Computed values

Q: What does PBE0 give for Al3GaP4 in P-43m (remark: doubtful: it includes the strain energy of another functional's geometry)?
A: The energy relative to the composition-weighted average of AlP and GaP in their F-43m forms is 1.842 meV/atom.